θ-Al2O3 in C2/m, interstitial H, charge 0, spin 1/2, about Cs symmetry, nucleus: Al with 4 O at 1.76 to 1.82 Å and 1 H at 1.98 Å, 1.98 Å from the atom with the most spin, mean of 2 alike by DD-PBE0 on HSE06 geometries (remark: this charge is never the stable one) => ²⁷Al quadrupolar coupling constant 4.52 MHz, N↑ − N↓ in the atom's Voronoi cell 0.025 electrons
2H-AlN, C-vacancy pair (C_{N}–V_{N}), charge +1, spin 1/2, about Cs symmetry, nucleus: Al with 3 N at 1.90 to 1.92 Å and 1 C at 1.99 Å, 5.98 Å from the atom with the most spin by r2SCAN on HSE06 geometries => ²⁷Al quadrupolar coupling constant 1.96 MHz, N↑ − N↓ in the atom's Voronoi cell 0.021 electrons